Simulation summary

perovskite BaTiO₃ with 1 K for Ba and 1 Ta for Ti per 8 formula units, single SQS realization, lattice and atoms fully relaxed at zero pressure, Cm, axes a_pc ≤ b_pc ≤ c_pc / PBEsol on r2SCAN+rVV10 geometries (remark: not checked against measurements) / mean Born effective charge of Ba along a: 2.78 e / mean Born effective charge of Ba along b: 2.78 e / mean Born effective charge of Ba along c: 2.79 e / mean Born effective charge of K along a: 1.22 e / mean Born effective charge of K along b: 1.22 e / mean Born effective charge of K along c: 1.20 e